At the r2SCAN meta-GGA level, the (100) surface of Ir8In (space group I4/mmm) (8.2 Å film) shows a D(E) averaged from about 0.2 eV below to about 0.2 eV above EF of 1.374 states/eV per atom. At the PET-MAD-S 1.6 (machine-learned potential) level, a (0001)-oriented MoV4 surface (space group R-3m, No. 166) (13.0 Å film) shows a surface energy of 3.28 J/m2. According to r2SCAN+SOC, Bi_Pt in fluorite-type Al2Pt (1 in 16) has a D(E) averaged from about 0.4 eV below to about 0.4 eV above EF of 0.348 states/eV per atom. According to r2SCAN+rVV10, Ni substituting for Ge in Hf2Ge (space group I4/mcm) (1 in 8) has a D(E) averaged from about 0.4 eV below to about 0.4 eV above EF of 0.614 states/eV per atom. According to HSE12s, a (010)-oriented C4HfMoNb2 surface (space group C2/m, No. 12) (4.7 Å film) has a work function φ of 3.92 eV. At the DFT (PBEsol) level, a neutral As vacancy (site 1 of 7) in In4Ga2AlAs7 (space group Cm) (42-atom cell) (remark: doubtful: the moment doesn't fit the electron count, so bands are partly filled on this k-mesh) shows a total spin magnetic moment of the cell of 0.645 μB and a highest spin moment of any atom of 0.063 μB. At the PET-OMat-S (machine-learned potential) level, Cu substituting for Zr in ZrSe3 (space group P21/m) (1 in 8) (remark: doubtful: it includes the strain energy of another functional's geometry) shows a ΔE_sub of 5.33 eV. At the r2SCAN+SOC level, a (010)-oriented Pt5W surface (space group Cmmm, No. 65) (11.7 Å film) (remark: doubtful: it includes the strain energy of another functional's geometry) shows a surface energy of 1.79 J/m2. At the DFT (PBEsol) level, a (100)-oriented slab of AuCuZr (about 8 Å thick, with Ti for the outermost Au) shows a magnetic moment of 0.03 μ_B/atom. According to HSE06 hybrid DFT, Zn_As (site 2 of 2) in a sheet of As2S2Se (1 in 8) has a computed largest spacing between adjacent energy levels near the Fermi level of 1.913 eV, a computed E_LUMO − E_HOMO of 0.777 eV, a total spin magnetic moment of the cell of 1 μB and a highest spin moment of any atom of 0.227 μB. At the HSE06 hybrid DFT level, the (010) surface of In3GaPSb3 (space group Cm) (6.6 Å film) shows an electron affinity (EA) of 4.34 eV. According to HSE06+D3(BJ), As (space group P2_1/c, No. 14) has a computed band-gap energy of 0.31 eV. Experiment gives As (amorphous) a band gap of 1.18 eV (300 K). According to r2SCAN meta-GGA, HfNiSi3W (space group Pm, No. 6) has an atomic volume of 14.7 Å³/atom. According to r2SCAN meta-GGA, a (001)-oriented Al3Ga2Zr surface (space group C2/c, No. 15) (7.8 Å film) has a surface energy of 0.79 J/m2. According to optPBE-vdW, the (11-20) surface of LaAuCu2 (space group R3m) (8.6 Å film) has a D(E) averaged from about 0.2 eV below to about 0.2 eV above EF of 0.611 states/eV per atom. According to HSE03, neutral H_i in AsB2Nb5 (space group Fmmm, No. 69) (32-atom cell) has a D(E) averaged from about 0.4 eV below to about 0.4 eV above EF of 0.263 states/eV per atom. At the HSE06 hybrid DFT level, Mo_Nb (3-fold site) in C3HfNb2W (space group R3m, No. 160) (1 in 14) shows a D(E) averaged from about 0.4 eV below to about 0.4 eV above EF of 0.207 states/eV per atom. According to DFT (PBEsol), Pd2SbZr (space group P6_3/mmc, No. 194) has a D(E) averaged from about 0.2 eV below to about 0.2 eV above EF of 0.630 states/eV per atom. At the r2SCAN meta-GGA level, a (010)-oriented BrFr2N2 surface (space group C2/m, No. 12) (9.9 Å film) shows an electron affinity (EA) of 1.36 eV. According to r2SCAN meta-GGA, a neutral Hf-on-V antisite (4-fold site) in HfV6P4 (space group P-6m2) (33-atom cell, from the pure elements) has a ΔEf of 1.17 eV. According to DFT (PBEsol), a (11-20)-oriented AsLaPt surface (space group P-6m2, No. 187) (6.5 Å film) has a surface energy of 1.29 J/m2. According to DFT (PBEsol), the (0001) surface of MoGe2 (space group P6222) (6.7 Å film) has a surface energy of 1.74 J/m2. At the r2SCAN meta-GGA level, the (11-20) surface of Pt3Ni5 (space group R3m) (6.6 Å film) shows a magnetic moment of 0.69 μ_B/atom. According to sX-LDA, a (11-20)-oriented MgPb2SSe2 surface (space group P3m1, No. 156) (6.1 Å film) has a valence band maximum below the vacuum level of 5.10 eV.